Calculated properties

Calculations on an O atom (bonded to 3 In at 2.00 to 2.16 Å) (the lower in coupling of 2 such) in amorphous InGaZnO_x (In/Ga/Zn molar ratio 3/2/1) (quenched sample no. 1, free of defects) with LAK on r²SCAN geometries (remark: such values missed their lab check; a learned potential made the glass) yield a ¹⁷O quadrupole coupling C_Q (eQV_zz/h) of 4.72 MHz.

Calculations on wurtzite AlN with 16.7% Ca and 16.7% Si on the cation sublattice ((0001) layer biaxially strained by +1%, one Al₃₂Ca₈Si₈N₄₈ quasirandom cell, no configurational averaging) with PBEsol (remark: not checked against measurements) yield a unit-cell edge length a of 3.219 angstrom and a c of 5.042 angstrom.

Calculations on an excess oxygen atom in a-Ta₅₀N₃₂O₁₈ (mean over cells, at the highest saddle of the easiest endless path) with r²SCAN (remark: a learned potential made the glass) yield a distance from O to the nearest host atom of 1.95 Å and a coordination number of O of 3.3.

With HSE06 (relaxed in HSE06), we obtain for low-density a-InGaZnO₄ containing one V_O, ρ = 5.53 g cm⁻³ (simulation cell of 168 atoms, sample ID 8) (remark: a learned potential made the glass; not checked against measurements) a percolation barrier for migration, referenced to the deepest site, charge +2 of 1.25 eV.

Calculations on gaseous RuF3(NH2) (name: amidotrifluororuthenium) with B2GP-PLYP-D3(BJ)//ωB97X-D3(BJ) (remark: not checked against measurements; a ground state's spin is unsure) yield a VIE of 10.40 eV, a first adiabatic ionization energy of 9.33 eV, a vertical electron affinity EA_v of 3.37 eV and an adiabatic electron affinity of 3.54 eV.

With HSE06, we obtain for interstitial H in the Si₄O₅N₂/Si(001) interface region (0.9 Å deep in the Si from interface 2, bonds to 1 N at charge +1 vs. 1 Si at charge -1) (remark: one site in one model) a total spin moment in charge state 0 of 1 Bohr magnetons, a H–Si bond length, the shortest bond of the H atom, in charge state 0 of 1.537 angstrom, an intrinsic atomic orbital charge, H atom, q = 0 of -0.17 e and a maximum Hirshfeld spin moment on a single atom (Si), charge state 0 of 0.36 Bohr magnetons.

With ωB97X-D3(BJ), we obtain for gaseous Mo(NtBu)2H2 (name: bis(tert-butylimido)dihydridomolybdenum) a Hirshfeld atomic charge of Mo of 0.61 e, a Hirshfeld charge on each tert-butylimido ligand of -0.16 e and a Hirshfeld charge on each terminal H atom bonded to the central Mo of -0.15 e.

With r²SCAN+rVV10, we obtain for MoCl5 adsorbed on a full inhibitor layer of butanal (bound by butanal → C4H7O* + H*; 3.8 per nm²) on bare TiSi₂(001) in the C54 phase (1.57 nm² supercell) (remark: the inhibitors move aside, over an unknown barrier; the slab has a lower form) a shortest distance from the molecule's Cl to the surface's Ti of 2.41 angstrom, a shortest distance from the molecule's Mo to the surface's Si of 2.68 angstrom, a height of the precursor Mo atom above the topmost heavy atom of the undisturbed layer of -2.8 angstrom and a Bader net charge of the adsorbate of -1.36 e.